DFT results

4H-SiC in P63mc, O on C's site next to Ti on Si's site, 4H polytype, charge -1, spin 1/2, on the hexagonal site of C and the quasi-cubic site of Si, about Cs symmetry, nucleus: C with 3 Si at 1.84 to 1.85 Å and 1 Ti at 2.07 Å, 2.07 Å from the atom with the most spin, mean of 2 alike; DFT-HSE06; isotropic ¹³C hyperfine coupling constant: -10.5 MHz; dipolar ¹³C hyperfine coupling constant T (A∥ = a_iso + 2T): -1.15 MHz; Voronoi spin population of the atom: 0.013 electrons; s-orbital spin population in the atom's PAW sphere: -0.002 electrons; integrated p spin density inside the atomic PAW sphere: -0.005 electrons
C in Fd-3m, Al–C defect pair (Al_C–C_i), charge 0, spin 1/2, about C1 symmetry, nucleus: C with 4 C at 1.48 to 1.60 Å, 2.16 Å from the atom with the most spin; DD-PBE0 on HSE06 geometries; isotropic ¹³C hyperfine coupling constant: 56.2 MHz; dipolar ¹³C hyperfine coupling constant T (A∥ = a_iso + 2T): 5.73 MHz; Voronoi spin population of the atom: 0.043 electrons